crystal, system, method, remark, quadrupole coupling C_Q of ⁶⁷Zn [MHz]
low-density a-InGaZnO₄ (ρ = 5.24 g/cm³), "Zn atom (bonded to 3 O and 1 H; to 4 O without the defect; 2.00 Å from the defect) at an O vacancy holding one H (charge -1; as H on metal; the missing O was bonded to 2 Ga and 1 Zn; nearest metals Ga at 1.8 Å, Zn at 2.0 Å, Ga at 2.8 Å, Zn at 3.1 Å and Zn at 3.6 Å)", LAK on r2SCAN geometries, "such values missed their lab check; a learned potential made the glass; it may ionize in a larger cell; metals trap two of the electrons, and in HSE06 such forms are almost never as stable as charge +1", 42.3